Computed values

We ran SevenNet-0 (machine-learned potential) on tetragonal Nd2MnO4 in I4/mmm and found that its C44 is 26.25 GPa, its ν (Hill average) is 0.326, its polycrystalline longitudinal sound velocity is 5.268 km/s, its transverse wave speed cT in a polycrystalline solid is 2.675 km/s and its θD from the mean sound velocity is 366.4 K.
In experiments on unstrained Fe (cubic), the saturation moment per atom is 2.22 μB (low temperature). When cubic iron in Fm-3m (+2.4% shear deformation between [001] and [110]) is calculated with r2SCAN-L, the magnetic moment is 1.03 μB/atom.
We ran r²SCAN on monoclinic LaY3Ge2Mo2O16 in C2 (remark: doubtful) and found that its mh* (harmonic average over directions) is 4.255 m_0.
When monoclinic ordered MgTe0.5S2.5 in C2/c is calculated with r²SCAN, the density is 3.187 g/cm³, the mean nearest-neighbor separation is 2.397 Å, the cell length a is 12.09 Å, the unit-cell edge length b is 6.686 Å, the lattice constant c is 8.871 Å and the conventional unit cell angle β is 102.1 deg.
When monoclinic Ti3MoSi4 in Pm is calculated with SevenNet-l3i5 (machine-learned potential), the lowest Γ-point phonon frequency excluding acoustic modes (imaginary reported as negative) is 140.8 cm-1.
We ran GGA-PBEsol on tetragonal MnAuZn6 in P4/mmm (ferromagnetic (001) planes stacked antiferromagnetically) and found that its magnetic moment is 0.00 μB/atom.
We ran LDA+SOC on Mn2Zr2CGe2 in I4/mmm and found that its magnetic moment is 0.26 μB/atom.
We ran r2SCAN+D3(BJ) on monoclinic C18H8N4O2 in C2/m (uniaxial strain ε = -2% along [100]) (remark: doubtful) and found that its CBM effective mass is 2.48 m_0.
When alpha-oxygen (O) (C2/c symmetry prior to optimization) is calculated with OFR2, the largest local magnetic moment (spin contribution) is 0.809 μ_B.
We ran r²SCAN on orthorhombic Ni5CoPd3Pt in Pmm2 and found that its V/N is 12.5 Å^3/atom.
When monoclinic Ga4Al3InAs6Bi2 in Cm is calculated with r²SCAN, the V/N is 25.6 Å^3/atom.
When rhombohedral In3BN4 in R-3m (under 6 GPa pressure) is calculated with PET-OMat-S (machine-learned potential), the V/N is 10.8 Å^3/atom.